Simulation summary

| compound | space group | functional | calculated band gap [eV] |
|---|---|---|---|
| HfSnSe3Te | P3m1 | rVV10 | 0.00 |